{"formula": "uncharged aqueous species [Cr(C3H2O4)(OH)(H2O)3]", "case": "octahedral, quartet, ligand bound by 2 carboxyl O; ligand, in any protonation state: malonate", "xc": "ωB97M-V/SMD//B3LYP-D4 with no outer waters", "min. Wiberg BO for Cr–O(carboxyl)": 0.45, "max WBI(Cr–O_carboxyl)": 0.46, "Cr–OH Wiberg bond index": 0.65, "lowest Cr–H2O bond order (Wiberg)": 0.23, "largest Cr–water Wiberg bond order": 0.27}